- P21/c monoclinic phase of HfO₂ with Sm dopants at 12.5% of cation sites and charge-neutralizing O vacancies at 3.12% of sites, stress-free, one quasi-random Hf28Sm4O62 cell: DFT-LDA (remark: not checked against measurements) min(apc, bpc, cpc) 5.111 angstrom, intermediate pseudocubic lattice parameter 5.174 angstrom, longest edge of the pseudocubic cell 5.256 angstrom
- antipolar orthorhombic (Pbca) HfO2 with Zr on 75% of the cation sites, stress-free, one quasi-random Zr24Hf8O64 cell: DFT-LDA min(apc, bpc, cpc) 4.977 angstrom, intermediate pseudocubic lattice parameter 5.023 angstrom, longest edge of the pseudocubic cell 5.202 angstrom
- P42/nmc-phase ZrO₂ whose cation sites are 18.8% Tm and whose O sites are 4.69% vacant, the vacancies compensating the dopant, stress-free, one quasi-random Zr26Tm6O61 cell: DFT-LDA (remark: not checked against measurements; the tetragonal cell is distorted, and is tetragonal only on average; nearer to cubic than to tetragonal) min(apc, bpc, cpc) 5.072 angstrom, intermediate pseudocubic lattice parameter 5.074 angstrom, longest edge of the pseudocubic cell 5.076 angstrom
- HfO₂:N in the monoclinic P21/c phase, N on 6.25% of the anion sublattice, compensating V_O on 3.12% of sites, stress-free, Hf32O58N4 cell: DFT-LDA (remark: not checked against measurements) min(apc, bpc, cpc) 5.071 angstrom, intermediate pseudocubic lattice parameter 5.133 angstrom, longest edge of the pseudocubic cell 5.235 angstrom
- antipolar orthorhombic (Pbca) HfO2 with Al on 6.25% of the cation sites and compensating vacancies on 1.56% of the O sites, clamped to the polar phase's (001) plane at +1% biaxial strain, in its own lowest orientation, one quasi-random Hf30Al2O63 cell: DFT-LDA (remark: not checked against measurements) min(apc, bpc, cpc) 4.896 angstrom, intermediate pseudocubic lattice parameter 5.008 angstrom, longest edge of the pseudocubic cell 5.218 angstrom
- P21/c monoclinic phase of HfO₂ with Ba dopants at 3.12% of cation sites and charge-neutralizing O vacancies at 1.56% of sites, clamped to the polar phase's (001) plane at -1% biaxial strain, in its own lowest orientation, one quasi-random Hf31BaO63 cell: r2SCAN+rVV10 (remark: not checked against measurements) min(apc, bpc, cpc) 4.969 angstrom, intermediate pseudocubic lattice parameter 5.200 angstrom, longest edge of the pseudocubic cell 5.294 angstrom
- P21/c monoclinic phase of Hf₀.₅Zr₀.₅O₂ with Sm dopants at 6.25% of cation sites and charge-neutralizing O vacancies at 1.56% of sites, stress-free, one quasi-random Hf15Zr15Sm2O63 cell: HSE (remark: not checked against measurements) min(apc, bpc, cpc) 5.180 angstrom, intermediate pseudocubic lattice parameter 5.201 angstrom, longest edge of the pseudocubic cell 5.345 angstrom
- antipolar orthorhombic (Pbca) ZrO2 with Ga on 6.25% of the cation sites and F on 3.12% of the anion sites, stress-free, one quasi-random Zr30Ga2O62F2 cell: r2SCAN+rVV10 (remark: not checked against measurements) min(apc, bpc, cpc) 5.017 angstrom, intermediate pseudocubic lattice parameter 5.081 angstrom, longest edge of the pseudocubic cell 5.246 angstrom
- (In, Ta)-codoped t-ZrO₂ (P42/nmc) with dopants on 3.12% and 3.12% of cation sites, respectively, stress-free, one quasi-random Zr30InTaO64 cell: r2SCAN+rVV10 (remark: not checked against measurements) min(apc, bpc, cpc) 5.080 angstrom, intermediate pseudocubic lattice parameter 5.081 angstrom, longest edge of the pseudocubic cell 5.211 angstrom
- P21/c monoclinic phase of Hf₀.₅Zr₀.₅O₂ with Sr dopants at 3.12% of cation sites and charge-neutralizing O vacancies at 1.56% of sites, clamped to the polar phase's (111) plane at 0% biaxial strain, in its own lowest orientation, one quasi-random Zr16Hf15SrO63 cell: GGA-PBEsol (remark: not checked against measurements; the monoclinic phase is strongly distorted) min(apc, bpc, cpc) 5.079 angstrom, intermediate pseudocubic lattice parameter 5.174 angstrom, longest edge of the pseudocubic cell 5.403 angstrom
- polar orthorhombic (Pca21) HfO₂ with Sr on 3.12% of the cation sites and compensating vacancies on 1.56% of the O sites, clamped to the polar phase's (111) plane at 0% biaxial strain, in its own lowest orientation, one quasi-random Hf31SrO63 cell: r2SCAN+rVV10 (remark: not checked against measurements) min(apc, bpc, cpc) 5.024 angstrom, intermediate pseudocubic lattice parameter 5.066 angstrom, longest edge of the pseudocubic cell 5.243 angstrom
- ZrO₂:N in the monoclinic P21/c phase, N on 3.12% of the anion sublattice, compensating V_O on 1.56% of sites, clamped to the polar phase's (001) plane at +2% biaxial strain, in its own lowest orientation, Zr32O61N2 cell: r²SCAN (remark: not checked against measurements) min(apc, bpc, cpc) 5.174 angstrom, intermediate pseudocubic lattice parameter 5.176 angstrom, longest edge of the pseudocubic cell 5.387 angstrom